Computed values

According to RPBE, tetragonal LaC2 has a density of states within about 0.2 eV of the Fermi energy of 0.344 states/eV per atom and a mean carrier speed at the Fermi energy of 7.029 10⁵ m/s. According to r2SCAN+SOC, CsCl-type LaZn has a density of states within about 0.2 eV of the Fermi energy of 0.997 states/eV per atom and a mean carrier speed at the Fermi energy of 4.094 10⁵ m/s.